DFT results

Crystal & Symmetry & Case & Theory & Remark & ¹¹⁵In isotropic hyperfine constant [MHz] & ¹¹⁵In dipolar hyperfine coupling T (A∥ = A_iso + 2T) [MHz] \\
\hline
bixbyite In2O3 & - & bismuth substitutional on indium (Bi_{In}), charge +1, spin 1/2, on the In site with 6 O at a mean 2.19 Å, about C2 symmetry, nucleus: In with 6 O at 2.11 to 2.26 Å, 3.44 Å from the atom with the most spin, mean of 2 alike & PBEsol on HSE06 geometries & the isotropic part lacks core polarization & 4.14 & -0.44 \\
monoclinic InGaZnO4 (indium gallium zinc oxide) & P2/m & interstitial fluorine adjacent to a tungsten substitutional on indium (F_{i}–W_{In}), Ga and Zn ordered in rows, charge +1, spin 1/2, on the In site with 6 O at a mean 2.19 Å, about Cs symmetry, nucleus: In with 6 O at 2.12 to 2.32 Å, 3.32 Å from the atom with the most spin, mean of 2 alike & r2SCAN on HSE06 geometries & sensitive to the k-mesh; rough, as it's sensitive to the k-mesh; the isotropic part lacks core polarization & 17.9 & 0.43 \\
InP (indium phosphide) & - & interstitial hydrogen adjacent to a vacant indium site (H_{i}–Va_{In}), charge -1, spin 1/2, about Cs symmetry, nucleus: In with 4 P at 2.55 to 2.57 Å, 2.56 Å from the atom with the most spin & DFT-HSE06 & the isotropic part lacks core polarization & -102 & -1.54 \\